DFT results

Compound & Symmetry & Case & Method & Largest shift of a host atom [Å] \\
\hline
LaInF6 & Fm-3m, no. 225 & neutral H interstitial (H_i), supercell size: 32 atoms & r²SCAN & 0.004 \\